DFT results

hybrid DFT (HSE06) gives A15 Mo3Ir (remark: doubtful: it includes the strain energy of another functional's geometry) an E_form of -0.06 eV atom⁻¹. SevenNet-0 (machine-learned potential) predicts that trigonal TiMoSi3C5 (space group #156) has an E_form of -0.09 eV atom⁻¹. optB88-vdW predicts that Ru4PtAl5 (space group P4/mmm) has an E_form of -0.76 eV atom⁻¹. r2SCAN+rVV10 gives cubic AgCuZnAl (space group #216) an E_form of -0.05 eV atom⁻¹. DFT (PBEsol) predicts that orthorhombic Ag2CdTiS2Se2 (space group #42) has an E_form of -0.57 eV atom⁻¹. TM gives monoclinic ZrTaSn2S8 (space group #12) (remark: doubtful: it includes the strain energy of another functional's geometry) an E_form of -0.91 eV atom⁻¹. DFT (PBEsol) gives rhombohedral Mg2Cd2ZnTe5 (space group #160) an E_form of -0.55 eV atom⁻¹. r2SCAN+SOC predicts that monoclinic W2VC3 (space group #8) has an E_form of -0.20 eV atom⁻¹. rVV10 gives HfZrPtS6 (space group Cm) an E_form of -1.24 eV atom⁻¹. PET-OMAD-S+D3(BJ) (machine-learned potential) gives hexagonal WMo3S8 (space group #187) an E_form of -1.08 eV atom⁻¹. rMS-RPBEl gives rhombohedral Sr2AgP (space group #166) an E_form of -0.67 eV atom⁻¹. DFT (LDA) gives tetragonal LiKAl2S4 (space group #82) (remark: doubtful: it includes the strain energy of another functional's geometry) an E_form of -1.32 eV atom⁻¹.